Computed values

DFT-PBEsol run on a single Mo adatom at a close-packed step, with Ge in every second site of its edge, of Mo(110) (remark: the adatom is metastable, as it's lower once it enters or rearranges the surface; the added element's arrangement is assumed) finished: energy at the lower step edge relative to the terrace = -0.442 eV
DFT-HSE06 run on peroxide defect formed by hole self-trapping (charge state +2) in low-density a-InGaZnO4 (5.53 g/cm³), within a few Å of an O site at EV, original bond distances 1.95 Å (Ga–O) and 1.97/2.04/2.08 Å (Zn–O) (remark: a learned potential made the glass; not checked against measurements, and a related check on crystals missed; one site in one model) finished: charge-state transition level (+2/0) under the CBM = 1.55 eV, charge-state transition level (+2/0) referenced to the VBM = 0.84 eV
r2SCAN+rVV10 run on amorphous Si3N4 with NH2 and NH surface densities of 4.3 and 4.3 nm⁻², respectively, surface N atom (bonded to 2 H and Si, and to Si of the adsorbate; donating an H bond to N; 0.1 Å above the adsorbate-free surface's top heavy atom) beside intact adsorbed Si2Cl6, adsorbed at an areal density of 0.86/nm² (remark: one small patch, and a learned potential made the glass; the surface is metastable, as it has a lower form) finished: shortest N-H bond distance = 1.02 Å, largest bond length d(N–H) = 1.04 Å, N-Si bond distance = 1.84 Å, length of the N-Si bond to the adsorbed species = 1.87 Å, H···A contact length of the donated hydrogen bond (A = N) = 2.13 Å
HSE06-D3//r2SCAN+rVV10 run on hexafluoroacetylacetone (enol) adsorbed on fluorinated monoclinic HfO2(001), with 7.6 bridging F per nm², molecular adsorbate, areal density 0.95 nm⁻² (remark: not checked against measurements; one of several forms of this termination; the surface is metastable, as it has a lower form; at best metastable, as a reacted form is lower in r2SCAN+rVV10) finished: adsorbate binding energy Eb (more negative = stronger binding) = -1.14 eV
a collision-limit estimate on ωB97M-V//PBE0-D3(BJ) run on the gas-phase reaction V(O)Et3 → V(O)Et2 + Et (remark: not checked against measurements) finished: log10 of the upper limit to the high-pressure-limit rate constant (s⁻¹) at 200 °C = -1.9, log10 of the upper limit to the high-pressure-limit rate constant (s⁻¹) at 300 °C = 1.7, log10 of the upper limit to the high-pressure-limit rate constant (s⁻¹) at 400 °C = 4.2
r2SCAN+rVV10 run on a free-standing (110) film of 8 cation layers cut from tetragonal (P42/nmc) ZrO2, indexed on a 3.6 × 3.6 × 5.2 Å cell, with 2 × (O replaced by 2 F) on each face per 26 Å² cell (remark: not checked against measurements; it may have no barrier to the lower form; only metastable) finished: mean cation q_Bader (cation layer 1 from the surface, two-face average) = 2.78 e, mean cation q_Bader (cation layer 2 from the surface, two-face average) = 2.68 e, mean cation q_Bader (cation layer 3 from the surface, two-face average) = 2.68 e, mean cation q_Bader (cation layer 4 from the surface, two-face average) = 2.69 e
rev-vdW-DF2 run on SiHCl2 adsorbed on Si-terminated C54-TiSi2(111) precovered with 4.4 CH3CH(CH3)O per nm², 1.36 nm² cell (remark: the surface itself rearranges; the layer rearranges into a higher form than its reference, and a lower one may exist; an adsorbed state may be short-lived; the layer has a lower arrangement that the search missed; the search may have missed a lower arrangement of the layer) finished: smallest bond length between Cl of the adsorbate and Ti of the surface = 2.77 Å, shortest bond from adsorbate Si to surface Si = 2.34 Å, Cl–Si bond length in the adsorbate = 2.13 Å, Si–H bond length in the adsorbate = 1.48 Å
DFT-HSE06 run on β-Ga2O3, zinc-on-gallium substitution, charge 0, spin 1/2, on the Ga site with 4 O at a mean 1.84 Å, about Cs symmetry, nucleus: Ga with 6 O at 1.88 to 2.10 Å, 4.35 Å from the atom with the most spin, mean of 2 alike (remark: the isotropic part lacks core polarization) finished: ⁶⁹Ga A-tensor eigenvalue of least magnitude = -2.81 MHz, ⁶⁹Ga A-tensor eigenvalue of intermediate magnitude = -3.56 MHz, ⁶⁹Ga principal hyperfine coupling constant (largest in magnitude) = -3.76 MHz